Computed values

compound & symmetry & system & functional & remark & result \\
\hline
Al$_{6}$P$_{3}$AsSb$_{2}$ & P3m1, #156 & - & PET-MAD-S 1.6 (machine-learned potential) & - & wavenumber of the lowest-lying optical phonon at the Brillouin zone centre (negative if imaginary) 42.61 1/cm; average lattice thermal conductivity at room temperature 24.80 W/m-K; 300 K lattice thermal conductivity (LTC) transverse to the c axis 31.52 W/m-K; lattice contribution to the c-axis thermal conductivity at room temperature 11.37 W/m-K; mean κ$_{lat}$ of the monoisotopic crystal at room temperature 24.97 W/m-K \\
InAl3Te4 & P63mc & - & rVV10 & without LO-TO splitting & ω$_{max}$(Γ) 414 1/cm \\
fergusonite LaNbO$_{4}$ & - & -2% equibiaxial strain in (010) & DFT (r2SCAN) & - & strain energy per atom 9.266 meV atom⁻¹; half-trace of the in-plane stress tensor (compression negative) -5.416 GPa \\
ordered Mg$_{0.25}$Hg$_{0.125}$Zn$_{0.625}$Te & P3m1, #156 & - & PBEsol+D3(BJ) & - & conduction-band effective mass 0.09 m_e \\